Simulation summary

r²SCAN+rVV10 predicts that Ag₂Y₂Te₃Se (Cm) has a V_zz(Ag) of 4.91 ×10²¹ V/m², an electric field gradient asymmetry η at the silver nucleus of 0.27, a V_zz(Se) of 9.66 ×10²¹ V/m² and an electric field gradient asymmetry η at the selenium nucleus of 0.56.